Formula & Symmetry & Case & Functional & Remark & Result \\
\hline
monoclinic Pb3GeO8 & P2 & -4.5% isotropic strain within the (001) plane & DFT (r2SCAN) & - & calculated band gap 0.0 eV \\
monoclinic CaCdNb4O12 & C2/m & - & DFT (PBEsol) & - & calculated band gap 3.2 eV \\
orthorhombic InRuO3 & Pnma & with the lattice vectors of YRuO3 & DFT (r2SCAN) & - & mean distance to the nearest neighbour 2.072 Å; mean distance from the In site to its 8 nearest neighbours 2.411 Å \\
AlVO4 & I41/amd & - & DFT (r2SCAN) & doubtful & mean electron mass 2.87 electron masses \\
SrTa4O11 & P6322 & +1% uniaxial strain along [1-100] & DFT (PBEsol) & - & mean electron mass 2.07 electron masses \\
Ga2Si2P3Br3 & - & two-dimensional crystal & DFT (r2SCAN) & doubtful & ionization potential 6.2 eV \\
rhombohedral LaPdCuZn & R3m & - & DFT (r2SCAN) & - & volume 20 Å³ per atom \\
cubic NiPt3Si8 & Pm-3m & -1.2% isotropic strain within the (110) plane & PET-OMAD-S (machine-learned potential) & - & energy relative to the unstrained cell 1.989 meV/atom; mean in-plane stress, positive in tension -1.762 GPa \\
rhombohedral Li3LaAg4 & R-3m & - & PET-OMAD-S (machine-learned potential) & without LO-TO splitting & top optical phonon 427 cm⁻¹ \\
monoclinic Ga3BP2Sb2 & Cm & - & DFT (PBEsol) & doubtful: it relaxed to a cell whose proportions differ from the given one's by over 8% & density of states within about 0.2 eV of the Fermi level 0.092 states/eV per atom \\
triclinic Ag2BiGaSe4 & P-1 & C2/m ordering & PET-MAD-S 1.6 (machine-learned potential) & - & volume 23 Å³ per atom \\
Pb2HgSSe2 & Cmc21 & - & SevenNet-l3i5 (machine-learned potential) & without LO-TO splitting & top optical phonon 213 cm⁻¹ \\